DFT results

HSE run on orthorhombic strontium orthogermanate (space group Pna2_1) finished: volume per atom = 15 Å³ per atom
r²SCAN run on monoclinic HgKSbS3 (space group C2/c) finished: formation energy from the elements = -0.7 eV per atom
r2SCAN+D4 run on triclinic Ge2Te3 (011) (space group P1) finished: γ_surf = 0.2 J/m2
r2SCAN, for the best-conducting or the mean polarisation run on rhombohedral Cu5Ge (space group R32) finished: lowest plasmon energy for the most conductive or the average polarisation = 14.46 eV